Calculated properties

a-InGaZnO4, O atom (bonded to 2 In and 1 Zn; 2.87 Å from the defect) at interstitial H (charge -1; as H on metal; nearest metals Zn at 1.8 Å, In at 1.8 Å, In at 2.6 Å, In at 3.2 Å and Ga at 3.3 Å) / DFT (r2SCAN) (remark: such values missed their lab check; a learned potential made the glass; usually not the lowest form at this charge; includes a lasting rearrangement of the glass) / ¹⁷O quadrupolar coupling constant C_Q: 3.97 MHz / asymmetry ηQ of the quadrupole coupling tensor: 0.77
a-SiO2 with an OH site density of 4.1 sites/nm², (1,3-cyclohexadiene)(p-cymene)ruthenium adsorbed on a full inhibitor layer of bis(dimethylamino)dimethylsilane (bound by SiMe2(NMe2)2 + H* → SiC4H12N* + C2H7N; 2.1 per nm²), 1.45 nm² cell / r²SCAN+rVV10 (remark: not checked against measurements; one patch of a glass that a learned potential made; the slab has a lower form) / molecular ΔE_ads (negative for binding): -0.83 eV
F_i at the Al3Sc(111)/TiN(111) CSL interface (Ti-terminated TiN), one solute atom per 0.87 nm², matched at 1:4 surface cells, rotated by 0°, TiN strained by -3.4% and -3.4% / DFT (r2SCAN) (remark: this method missed its lab check; an idealized interface, with no sites tried inside the TiN; the conductor would break within itself first) / Rice-Wang embrittlement energy per solute atom, signed negative for embrittlers and positive for cohesion enhancers, solute ending up on the Al3Sc fracture surface: -1.83 eV / change in work of separation per unit area, solute on the Al3Sc fracture surface: -0.34 J m-2
copper (Fm-3m), cleavage fracture on a (111) plane decorated with Ni_Cu substitutional defects, 4.52 Ni per nm² or 1 per 4 primitive cells of the plane, neutral cell, cut between atomic planes 2.06 Å apart / PBEsol on rescaled r²SCAN geometries (remark: the same calculation in r2SCAN missed its lab check) / change in relaxed work of separation per Ni atom (bulk-to-surface segregation energy, negative if embrittling): 0.26 eV / change in relaxed work of separation ΔW_sep/W_sep,0 relative to the pure crystal: 5.8 %
zirconium trialuminide (I4/mmm), 0.2 at.% excess Zr, D023 structure / r²SCAN + dilute-defect thermodynamics (remark: this method missed its lab check on diffusion in compounds) / Q_eff for basal-plane diffusion via Al vacancies at 300 °C, E_f + Em: 2.17 eV / Q_eff for basal-plane diffusion via Zr vacancies at 300 °C, E_f + Em: 6.49 eV / apparent basal-plane diffusion activation energy at 300 °C, Zr antisite–vacancy complex mechanism, formation plus migration: 2.35 eV / effective activation energy of diffusion perpendicular to the c axis at 300 °C, Al interstitial mechanism, formation and migration included: 3.31 eV / effective activation energy of diffusion perpendicular to the c axis at 300 °C, Zr interstitial mechanism, formation and migration included: 4.37 eV
an adlayer of NH2 on Ru(0001), 1.02 nm² cell / rev-vdW-DF2 (remark: the surface itself rearranges; at best metastable in rev-vdW-DF2; lies above a mixture of thinner and denser layers in rev-vdW-DF2) / work function at an adsorbate density of 14.7 nm⁻²: 3.31 eV / mean atoms-in-molecules (Bader) net charge per adsorbate at 14.7 per square nanometre: -0.35 e
Hf5CuPb3 (P63/mcm), r2SCAN structure / r²SCAN+SOC + Boltzmann transport with a constant mean free path (remark: the same calculation in r2SCAN missed its lab check; may not be converged; so anisotropic that a polycrystal's value can lie far from the mean) / Hall carrier concentration nH at 295 K (from the magnitude of the mean RH): 13.0 ×10²² cm⁻³ / μH(295 K) per nm of mean free path: 0.227 cm²/Vs
gas-phase dissociation SiHMe2Cl → SiMe2Cl + H / PBE0-D3(BJ)//ωB97X-D3(BJ) (remark: not checked against measurements) / BDE at 0 K: 3.76 eV
aluminum arsenide (F-43m), V_As at the (110) APB, after sliding sideways from the ideal structure, charge +1 / DFT (r2SCAN) (remark: not checked against measurements; the reference site may not be converged) / segregation energy at the site closest to the fault plane (negative = bound): -1.311 eV
Cu2O(100) with 5.6 bridging OH per nm² (a model of copper's native oxide), tetrakis(dimethylamido)hafnium adsorbed on a full inhibitor layer of aniline (bound by aniline + OH* → C6H6N* + H2O; 4.2 per nm²), 1.43 nm² cell, gas at 10 Pa / transition-state theory on r²SCAN+rVV10 (remark: not checked against measurements; with estimated vibrations) / log₁₀ of the equilibrium fractional surface coverage of the undissociated molecule at 250 °C, reactions excluded: -8.9
amorphous phase of In-Ga-Zn-O with 4:2:3 cation stoichiometry, O atom (bonded to 3 In and 1 Zn; 3.45 Å from the defect) at interstitial H (charge -1; as a hydroxyl; nearest metals In at 2.6 Å, In at 2.8 Å, Zn at 2.8 Å, In at 2.9 Å and Zn at 3.0 Å) / DFT (r2SCAN) (remark: not checked against measurements; a learned potential made the glass; it may ionize in a larger cell; metals trap two of the electrons, and in HSE06 such forms are almost never as stable as charge +1; without the cell's charged background, about 0.2 eV higher per unit of positive charge; with the core hole its sign may differ) / O 1s binding energy shift in the initial-state approximation, relative to the O mean in the pristine film: 0.12 eV / O 1s BE shift (initial state only, same atom, defective minus pristine): 0.00 eV
hydroxylated monoclinic ZrO2(-111), with 4.5 bridging OH per nm², reaction O-H* + Ru(tmm)(CO)3 → O-Ru(CO)3(tmm·H)* (Ru(tmm)(CO)3 = tricarbonyl(trimethylenemethane)ruthenium) at a full inhibitor layer of butylphosphonic acid (bound by BuPO3H2 + OH* → PC4H10O3* + H2O; 4.5 per nm²), less one molecule per cell,, 1.33 nm² cell, gas at 10 Pa / transition-state theory on rev-vdW-DF2//r²SCAN+rVV10 (remark: not checked against measurements; a higher saddle may lie on the way; from a constrained structure, not a true saddle; the reference layer relaxed to a lower form; the true top may be higher; with estimated vibrations) / log10 k_fwd (k_fwd in s⁻¹, adsorbed reactant) at 250 °C: -18.6